First-principles data

[ωB97M-V//r2SCAN+rVV10] OH-terminated amorphous HfO2 (6.7 OH nm⁻²), inhibitor layer of CF3C2H4SH (bound by CF3C2H4SH + OH* → C3H4SF3* + H2O), 1.19 nm² cell (remark: r2SCAN+rVV10 missed its lab check on layers' densities and losses; one patch of a glass that a learned potential made): θ_sat, until sites run out or further molecules gain over 0.5 eV less than the first = 3.3 molecules per nm²
[RPBE//r2SCAN+rVV10] clean Mo(110), inhibitor layer of hexanethiol (bound by HexSH → C6H13S* + ½ H2), 1.54 nm² cell (remark: r2SCAN+rVV10 missed its lab check on layers' densities and losses): θ_sat, until sites run out or further molecules gain over 2.0 eV less than the first = 5.9 molecules per nm²